DFT results

Crystal & Space group & Case & Functional & Remark & Result & expt. \\
\hline
Ba$_{2}$AgAu$_{4}$Sb$_{3}$ & #115 & +0.75% uniaxial strain along [110] & MVS & - & DOS within ~0.2 eV of E$_{F}$ 0.255 states/eV per atom & - \\
HfSiO$_{4}$ & #65 & - & QSGW & - & calculated bandgap energy 5.05 eV & HfSiO4 (amorphous): band gap = 6.0 eV \\
SbB$_{2}$NAs$_{2}$ & #44 & at 2 GPa & r²SCAN+D3(BJ) & - & DOS within ~0.2 eV of E$_{F}$ 0.218 states/eV per atom & - \\
Al$_{4}$GeSb$_{2}$Se & #121 & on the lattice of Ga4GeSb2Se & DFT-r2SCAN & - & VRH shear modulus G 33.73 GPa; E$_{Hill}$ 85.26 GPa; elastic modulus C$_{11}$ 90.65 GPa; elastic modulus C$_{12}$ 45.40 GPa; elastic modulus C$_{13}$ 44.38 GPa & - \\
Pb$_{2}$ZnS$_{3}$ & #38 & - & DFT-PBEsol & - & calculated bandgap energy 0.15 eV & - \\
Sn$_{4}$Zn$_{2}$S$_{3}$Se$_{3}$ & #12 & on the lattice of Pb4Zn2S3Se3 & vdW-DF-cx & - & DOS within ~0.4 eV of E$_{F}$ 0.094 states/eV per atom & - \\
C$_{6}$H$_{4}$ClNO & #4 & +1% biaxial strain in the (100) plane & r²SCAN+D3(BJ) & doubtful & conduction-band effective mass 4.29 m_0 & - \\
MnPd$_{6}$In & #65 & - & DFT-r2SCAN & doubtful: it includes the strain energy of another functional's geometry & energy relative to the I4mm ordering 0.424 meV per atom & - \\
Ca$_{3}$Hf$_{2}$S$_{7}$ & #139 & - & BLYP & doubtful: the gap is so narrow that the bands may be inverted & conduction-band effective mass 0.25 m_0 & - \\
W2B3 & Cmcm & - & DFT-PBEsol & - & elastic Debye temperature θ$_{D}$ 534.5 K & - \\
Sr$_{4}$TlV$_{3}$O$_{12}$ & #139 & - & PBE+U & - & volume per atom 12.9 Å³/atom & - \\
simple cubic Bi & #221 & - & r²SCAN+rVV10 & - & DOS within ~0.2 eV of E$_{F}$ 0.511 states/eV per atom; average electron speed at the Fermi level 18.07 10⁵ m/s & - \\
NaBaAgTiS$_{4}$ & #82 & - & DFT-HSE06 & - & conduction-band effective mass 1.28 m_0 & - \\
ScCuSe$_{2}$ & #166 & - & GLLB-SC & doubtful & conduction-band effective mass 0.75 m_0 & - \\
Nb$_{3}$AlN$_{2}$ & #194 & -1% biaxial strain in the (0001) plane & SevenNet-0 (machine-learned potential) & - & strain-induced change in total energy 0.509 meV per atom; avg. in-plane stress (+ = tension) -0.497 GPa & - \\
Ta$_{2}$NbWSe$_{8}$ & #25 & - & DFT (LDA) & doubtful: it includes the strain energy of another functional's geometry & E$_{f}$ -0.76 eV per atom & - \\